DFT results

When a S-for-O substitution (3-fold site) in Gd₇O₁₂ (R-3) (1 in 24) is calculated with DFT-PBEsol, the total spin magnetic moment of the cell is 98 μ_B and the highest spin magnetic moment among all atomic sites is 6.853 μ_B. We ran rVV10 on the neutral Tl vacancy (site 1 of 2) in thallium(I) oxide (R-3m) (24-atom cell) (remark: doubtful: the moment doesn't fit the electron count, so bands are partly filled on this k-mesh) and found that its total spin magnetic moment of the cell is 0.852 μ_B and its highest spin magnetic moment among all atomic sites is 0.147 μ_B. We ran DFT-PBEsol on Ge substituting for B in Sr3B2O6 (R-3c) (1 in 8) and found that its total spin magnetic moment of the cell is 1 μ_B and its highest spin magnetic moment among all atomic sites is 0.117 μ_B. When a Si-for-As substitution in CsH₆AsC₂Se₂ (C2/c) (1 in 4) is calculated with optB88-vdW, the total spin magnetic moment of the cell is 1 μ_B and the highest spin magnetic moment among all atomic sites is 0.444 μ_B. We ran PBEsol+SOC on a Sb-for-Se substitution in NaAlSe₂ (C2/c) (1 in 16) and found that its total spin magnetic moment of the cell is 0.970 μ_B, its highest spin magnetic moment among all atomic sites is 0.254 μ_B and its highest atom-resolved orbital moment mL in absolute value is 0.051 μ_B. We ran rVV10 on an Ag-for-Pd substitution in PdSe₂O₅ (C2/c) (1 in 4) and found that its total spin magnetic moment of the cell is 1 μ_B and its highest spin magnetic moment among all atomic sites is 0.404 μ_B. When a Ni-for-Li substitution in ferroelectric lithium tantalate (1 in 8) is calculated with DFT-r2SCAN (remark: doubtful: the moment doesn't fit the electron count, so bands are partly filled on this k-mesh), the total spin magnetic moment of the cell is 1.106 μ_B and the highest spin magnetic moment among all atomic sites is 1.404 μ_B. We ran DFT-r2SCAN on a Pb-for-In substitution (site 2 of 2) in KInCl₃ (R-3) (25% Pb) and found that its total spin magnetic moment of the cell is 1 μ_B and its highest spin magnetic moment among all atomic sites is 0.331 μ_B. We ran DFT-r2SCAN on a Co-for-Fe substitution in potassium ferrite (I-42d) (1 in 8) and found that its total spin magnetic moment of the cell is 1 μ_B and its highest spin magnetic moment among all atomic sites is 3.659 μ_B. We ran TASK on a Ge-for-Al substitution (site 3 of 3) in In₄GaAl₃P₈ (Pm) (1 in 6) (remark: doubtful: the moment doesn't fit the electron count, so bands are partly filled on this k-mesh) and found that its total spin magnetic moment of the cell is 0.556 μ_B and its highest spin magnetic moment among all atomic sites is 0.120 μ_B. We ran DFT-r2SCAN on a neutral Cd self-interstitial in Cd₅ZnSTe₅ (Pmm2) (24-atom cell) (remark: doubtful) and found that its total spin magnetic moment of the cell is 0.075 μ_B. We ran LDA+U on Zr substituting for V in GdVO4 (I41/amd) (25% Zr) and found that its total spin magnetic moment of the cell is 27 μ_B and its highest spin magnetic moment among all atomic sites is 6.861 μ_B. When the neutral As vacancy (site 4 of 4) in InGa₄NAs₄ (Cm) (30-atom cell) is calculated with SOGGA (remark: doubtful), the total spin magnetic moment of the cell is 0.002 μ_B and the highest spin magnetic moment among all atomic sites is 0.000 μ_B. We ran DFT-r2SCAN on a Ga-for-Zn substitution in Ca₃ZnMnO₆ (R-3c) (1 in 4) (remark: not the ground state; doubtful: the run may have ended in a false, metastable or unconverged electronic or spin state) and found that its total spin magnetic moment of the cell is 11 μ_B and its highest spin magnetic moment among all atomic sites is 2.453 μ_B. We ran DFT-HSE06 on a Mn-for-Ti substitution in Sr₂Ti₂As₂OF₂ (I4/mmm) (25% Mn) and found that its total spin magnetic moment of the cell is 5.678 μ_B and its highest spin magnetic moment among all atomic sites is 4.168 μ_B. We ran optB88-vdW on a Cr-for-Hf substitution in tetragonal hafnium oxide (1 in 8) and found that its total spin magnetic moment of the cell is 2 μ_B and its highest spin magnetic moment among all atomic sites is 1.765 μ_B. When a Co-for-Pd substitution (site 1 of 3) in Pd₂Au₃Cu (C2/m) (1 in 12) is calculated with vdW-DF-cx (remark: doubtful), the total spin magnetic moment of the cell is 2.459 μ_B and the highest spin magnetic moment among all atomic sites is 1.992 μ_B. When a Bi-for-Ge substitution (4-fold site) in Sn₂Ge₃SiN₈ (Imm2) (1 in 6) is calculated with optB88-vdW (remark: doubtful), the total spin magnetic moment of the cell is 0.233 μ_B and the highest spin magnetic moment among all atomic sites is 0.056 μ_B. When a La-for-Ca substitution in CaRuO₄ (I4₁/amd) (1 in 6) is calculated with TASK (remark: doubtful), the total spin magnetic moment of the cell is 0.086 μ_B and the highest spin magnetic moment among all atomic sites is 1.118 μ_B. When the neutral Te vacancy (site 5 of 6) in SnGe₆STe₆ (Cm) (42-atom cell) is calculated with DFT-HSE06 (remark: doubtful), the total spin magnetic moment of the cell is 0.500 μ_B and the highest spin magnetic moment among all atomic sites is 0.056 μ_B. When a Ga-for-Mn substitution in Ca₂MnSe₃ (Cmcm) (1 in 6) is calculated with AK13 (remark: doubtful: the moment doesn't fit the electron count, so bands are partly filled on this k-mesh), the total spin magnetic moment of the cell is 25.36 μ_B and the highest spin magnetic moment among all atomic sites is 4.377 μ_B. We ran r2SCAN+rVV10 on a Nb-for-Te substitution in Li₂MnTeO₆ (R3) (1 in 4) and found that its total spin magnetic moment of the cell is 11 μ_B and its highest spin magnetic moment among all atomic sites is 2.599 μ_B. When the neutral Li vacancy (11-fold site) in hexagonal lithium antimonide (P6₃/mmc) (under +2.4% of biaxial strain in the (0001) plane, 24-atom cell) is calculated with DFT-HSE06 (remark: doubtful), the total spin magnetic moment of the cell is 0.000 μ_B and the highest spin magnetic moment among all atomic sites is 0.010 μ_B. We ran DFT-r2SCAN on the neutral As vacancy (next to 2 Al and 2 In) in InAl₃P₂As₂ (Amm2) (32-atom cell) and found that its total spin magnetic moment of the cell is 0.999 μ_B and its highest spin magnetic moment among all atomic sites is 0.080 μ_B. When an As-for-Zn substitution in zinc telluride (F-43m) (1 in 27) is calculated with r2SCAN0 (remark: doubtful), the total spin magnetic moment of the cell is 1 μ_B. We ran DFT-r2SCAN on a Ru-for-Cd substitution in cadmium diarsenide (I4₁22) (1 in 8) and found that its total spin magnetic moment of the cell is 2 μ_B and its highest spin magnetic moment among all atomic sites is 1.346 μ_B. We ran DFT-r2SCAN on an Ir-for-Si substitution in SiC₂N₄ (Pn-3m) (1 in 8) and found that its total spin magnetic moment of the cell is 1 μ_B and its highest spin magnetic moment among all atomic sites is 0.490 μ_B. We ran vdW-DF-C09 on the neutral Zn vacancy in ScZnGaO₄ (R3m) (28-atom cell) and found that its total spin magnetic moment of the cell is 2 μ_B and its highest spin magnetic moment among all atomic sites is 0.492 μ_B. When a N-for-O substitution (4-fold site) in BaCaRu₂O₈ (P-1) (1 in 24) is calculated with mTASK, the total spin magnetic moment of the cell is 11 μ_B and the highest spin magnetic moment among all atomic sites is 1.184 μ_B. We ran DFT-PBEsol on a neutral Cu-on-Fe antisite defect in FeCuO₃ (R-3) (40-atom cell) (remark: not the ground state; doubtful: the moment doesn't fit the electron count, so bands are partly filled on this k-mesh) and found that its total spin magnetic moment of the cell is 16.31 μ_B and its highest spin magnetic moment among all atomic sites is 1.799 μ_B. We ran r2SCAN+D3(BJ)-ATM on the neutral Al vacancy (site 2 of 5) in Sc₂InAl₅N₈ (Pm) (32-atom cell) and found that its total spin magnetic moment of the cell is 3 μ_B and its highest spin magnetic moment among all atomic sites is 0.632 μ_B. When a La-for-Ba substitution in BaCrS₂ (P4/nmm) (1 in 8) is calculated with DFT-r2SCAN (remark: doubtful), the total spin magnetic moment of the cell is 0.132 μ_B and the highest spin magnetic moment among all atomic sites is 3.527 μ_B.